crystal	space group	system	theory	lattice thermal conductivity along the most conductive direction at 300 K from the Boltzmann transport equation with HSE06 [W m-1 K-1]	average isotopically pure lattice thermal conductivity at 300 K (BTE, HSE06) [W m-1 K-1]	relative contribution of four-phonon processes to the scattering of heat-carrying modes at 300 K, from the Boltzmann transport equation with HSE06 [%]	Λ50 at 300 K (phonon BTE, HSE06) [nm]	aa component of the lattice thermal conductivity tensor at 300 K (phonon Boltzmann equation, DFT-HSE06) [W m-1 K-1]	lattice thermal conductivity κb at 300 K from HSE06 BTE calculations [W m-1 K-1]
BaSiF6	R-3m	temperature: 300	HSE06	2.80	2.17	36.8	5.8	1.84	1.84